First-principles data

* Ru(0001)-p(2×2)-O (θ = 1/4, hcp sites), surface Ru atom (bonded to O and 9 Ru, and to Cl of the adsorbate; 1.1 Å below the adsorbate-free surface's top heavy atom; one of 4 alike) beside reacted GeCl4 (split into Cl2Ge (on O and Ru) and 2 × Cl (on Ru)), coverage = 0.99/nm2: RPBE ΔSCF on r2SCAN+rVV10 geometries (remark: its lab check passed, but had no case like this; other products may be lower) BE(Ru 3d5/2) relative to the Fermi edge with single-line experimental calibration 280.10 eV, binding energy offset of the ruthenium 3d5/2 photoemission peak from the substrate's own peak 0.11 eV
* clean RuAl(110), surface Ru atom (bonded to 6 Al and 4 Ru, and to 2 C of the adsorbate; 0.2 Å above the adsorbate-free surface's top heavy atom; one of 2 alike) beside reacted Cr(CO)6 (split into C5CrO5 (on Al and Ru) and CO (on Al and Ru)), coverage = 1.00/nm2: RPBE ΔSCF on r2SCAN+rVV10 geometries (remark: its lab check passed, but had no case like this; its calibration, in a metal, may not carry over; other products may be lower) BE(Ru 3d5/2) relative to the Fermi edge with single-line experimental calibration 279.19 eV